Computed values

- Cu2Ni2TeO6 (C2/m), (001) surface, on: cation: r2SCAN+U adsorption energy of H2O at a cation site -1.28 eV, adsorption energy of NH3 at a cation site -1.71 eV, adsorption energy difference (H2O minus NH3) at a metal or metalloid cation site 0.43 eV
- Ti3N2 (R-3c): DFT-r2SCAN B0 241 GPa
- rhombohedral NaInTe2 (R-3m): r2SCAN+rVV10 calculated bandgap 0.28 eV
- tetragonal InBO2 (P41): DFT-r2SCAN enthalpy of formation -1.94 eV per atom
- cubic Ag3GeO4 (P-43n): DFT-r2SCAN calculated bandgap 0.00 eV
- (10-17) rhombohedral SrCa(CO3)2 surface (R-3): DFT-r2SCAN surface energy σ 0.60 J m⁻²
- orthorhombic Sc2CoGe6 (Cmce): DFT-r2SCAN B0 105 GPa
- RbSc2Ti3N6 (P21/m): DFT-r2SCAN V/N 14.7 A^3/atom